Simulation summary

- rock-salt MgO with 8 Ca for Mg in 16 formula units, one quasi-random cell, stress-free, space group P1, pseudocubic axes a ≤ b ≤ c: LDA (remark: the same calculation in PBEsol on the r2SCAN+rVV10 structure missed its lab check) electronic dielectric constant along a 3.62, ε∞ along b 3.63, optical permittivity ε∞ along c 3.63
- a free-standing (011) film of 8 cation layers cut from polar orthorhombic (Pca21) HfO2, polar axis c, with 1 × (3 O replaced by 2 N) on each face per 37 Å² cell: r2SCAN+rVV10 (remark: not checked against measurements) parent-crystal ΔE vs. bulk monoclinic (P21/c) 44.8 meV per cation, difference in vacuum energy level, positively poled face minus negatively poled face -1.16 eV
- clean Si0.5Ge0.5(100)-p(2×2) with buckled dimers, Ge2H6 adsorbed, cell footprint 1.22 nm²: transition-state theory on optB88-vdW//r2SCAN+rVV10 (remark: not checked against measurements; one random arrangement of the alloy) Arrhenius Ea for molecular desorption at 250 °C 0.60 eV, decadic logarithm of the molecular desorption rate constant in s⁻¹ at 150 °C 8.9, decadic logarithm of the molecular desorption rate constant in s⁻¹ at 250 °C 10.3, decadic logarithm of the molecular desorption rate constant in s⁻¹ at 350 °C 11.2, decadic logarithm of the molecular desorption rate constant in s⁻¹ at 450 °C 11.9
- amorphous multicomponent oxide with In, Ga and Zn cations in a mole ratio of 2:1:1, Ga atom (bonded to 4 O; 2.91 Å from the defect) at an O vacancy (charge 0; the missing O was bonded to 1 In, 1 Ga and 1 Zn; nearest metals Zn at 1.5 Å, Ga at 1.7 Å, In at 2.1 Å, Ga at 2.9 Å and Zn at 3.5 Å): LAK on r2SCAN geometries (remark: such values missed their lab check; a learned potential made the glass) ⁷¹Ga quadrupolar coupling constant C_Q 23.8 MHz
- gas-phase dissociation nOctSH⁺ → CH3CH2CH2CH2CH2CH2CH2CH2S⁺ (rearranged) + H, parent molecule: 1-octanethiol: ωB97M-V//ωB97X-D3(BJ) (remark: not checked against measurements) fragmentation energy at 0 K 1.53 eV
- the gas-phase silylation MoF6 + Si2H6 → Mo(SiH3)F5 + SiH3F: transition-state theory with Eckart tunneling on ωB97M-V//ωB97X-D3(BJ) (remark: not checked against measurements) log₁₀ of the rate coefficient in cm³ molecule⁻¹ s⁻¹ at 100 °C in the high-pressure limit -37.8, log₁₀ of the rate coefficient in cm³ molecule⁻¹ s⁻¹ at 200 °C in the high-pressure limit -32.9, log₁₀ of the rate coefficient in cm³ molecule⁻¹ s⁻¹ at 300 °C in the high-pressure limit -29.6, log₁₀ of the rate coefficient in cm³ molecule⁻¹ s⁻¹ at 400 °C in the high-pressure limit -27.3
- single Mo adatom on monolayer WSe2: PBEsol (remark: the same calculation in r2SCAN+rVV10 missed its lab check on barriers) lowest-barrier direction's hop activation energy 0.194 eV
- Pbca ZrO2 doped with 3.12% Si on the cation sublattice plus 3.12% uncompensated vacancies on the O sublattice, fully relaxed, single Zr31SiO62 SQS: HSE06 on r2SCAN+rVV10 geometries (remark: not checked against measurements) offset of the highest occupied level from that of the polar Pca2_1 phase, aligned at the anions -0.28 eV, E_CBM − E_CBM(polar Pca21 phase), aligned at the anions -0.20 eV